Simulation summary

| formula | symmetry | case | functional | remark | gallium-69 contact hyperfine constant [MHz] | anisotropic part (A∥ − a$_{iso}$)/2 of the ⁶⁹Ga hyperfine interaction [MHz] |
|---|---|---|---|---|---|---|
| wurtzite GaN | P63mc | P on N's site next to P on N's site, charge +1, spin 1/2, about Cs symmetry, nucleus: Ga with 3 N at 1.92 Å and 1 P at 2.29 Å, 2.29 Å from the atom with the most spin, mean of 2 alike | PBEsol on HSE06 geometries | this charge is never the stable one; the isotropic part lacks core polarization | 57.3 | 20.7 |